Computed values

GGA-PBEsol predicts that PbLi<sub>2</sub>F<sub>6</sub> in P-31m has a volume of 11.4 Å³/atom.
HSE predicts that Ta4SiC2As in P-6m2 has a D(E) averaged from about 0.2 eV below to about 0.2 eV above E<sub>F</sub> of 0.185 states/eV per atom.